First-principles data

Within r2SCAN+rVV10, the reaction Ni(CO)4 → Ni(CO)3* + CO* (dissociative adsorption) on Cu(111) surface, no adsorbates or surface termination groups (0.88 nm² cell) is found to have a R(Ni-C) in the transition-state geometry, bond broken of 2.40 angstrom and a lower-bound estimate of the transition structure's imaginary frequency of 150 cm-1.